First-principles data

| Crystal | Symmetry | Case | Theory | Remark | Magnetic moment [μB per atom] | measured |
|---|---|---|---|---|---|---|
| Y2CrN | R-3m | biaxial ε_∥ = -1.5%, (0001) plane | PBEsol+SOC | - | 0.93 | - |
| FePtF6 | R-3 | - | r2SCAN+rVV10 | - | 0.50 | - |
| NaLi2MoF6 | R-3 | uniaxial strain ε = +3% along [0001] | r2SCAN | - | 0.30 | - |
| rhombohedral BiFeO3 | - | +2% biaxial strain in (10-10), no Poisson relaxation | r2SCAN | - | 0.00 | BiFeO3 (perovskite): saturation moment per atom = 0.01 μB (in a saturating field, 5 K, weak ferromagnetism of canted antiferromagnet, epitaxial film, SQUID magnetometry) |
| Co6SiGe | Fm-3m | - | HSE06 | - | 1.29 | - |
| La2FeZnO6 | R-3 | pressurized to 10 GPa | HSE06 | - | 0.20 | - |
| Mn6GaSn2Si3 | Cmmm | pressurized to 16 GPa | r2SCAN | - | 0.52 | - |
| CoB | P6_3/mmc | at the lattice parameters of PtB | HISS | - | 1.02 | - |
| Zr3V3SiAs2 | P-62m | at the lattice parameters of Zr3Ti3SiAs2 | AM05 | - | 0.36 | - |
| HfZr2Ta3Mn6 | Cmmm | - | PBEsol | doubtful: it relaxed to a cell whose proportions differ from the given one's by over 8% | 0.09 | - |
| Re3MoSe2Te6 | P3m1 | - | LDA | - | 0.00 | - |
| Mn5Fe3N2 | I4/mmm | - | LDA | - | 2.27 | - |
| V3MoS5Se3 | P3m1 | at the lattice parameters of W3MoS5Se3 | r2SCAN+D3(BJ) | - | 0.24 | - |
| VRu2Si | Fm-3m | at 10 GPa | PBEsol | not the ground state | 0.18 | - |
| Co3CuAl2 | P4mm | - | r2SCAN | - | 0.46 | - |
| MnFePt2Ni4 | C222 | - | LDA | - | 1.10 | - |